First-principles data

compound	system	theory	remark	mean bond length of N bound to 3 cations (at the polarization's negative face) [Å]	mean Bader charge of N bound to 3 cations (at the polarization's negative face) [e]	mean bond length of N bound to 4 cations (at the polarization's negative face) [Å]	mean Bader charge of N bound to 4 cations (at the polarization's negative face) [e]
a free-standing (0001) film of 2 cation layers cut from wurtzite (P63mc) GaN	2×2 cell, with 1 × (N³⁻ added on the positive face and N³⁻ taken off on the negative face) per 35 Å² cell, faces named by its polarization as cut	r2SCAN+rVV10	not checked against measurements; the film left that phase as it relaxed, and what it became depends on the search; the phase may yet survive in DFT	1.86	-1.52	1.98	-1.58